Computed values

A thin (100)-oriented layer of BiAlO₃ (around 8 Å in thickness, indices relative to the ordered structure's axes, outermost Bi exchanged for La) was studied in PBEsol, where its computed lowest direct bandgap equals 2.850 eV.
The (101) surface of SrYSe2F [P4/nmm] (7.8 Å film) was studied in EV93, where its computed lowest direct bandgap equals 1.593 eV.
Within HSE06, Cs₂CaClI₃ (010) [Immm] (12.1 Å thick layer) is found to have a computed lowest direct bandgap of 4.811 eV.
A two-dimensional crystal of Bi₂In₂Sb₂Te₉ [Cm] (2-layer-thick film) was studied in rVV10 (remark: doubtful: the gap is so narrow that the bands may be crossed or inverted), where its computed lowest direct bandgap equals 0.302 eV.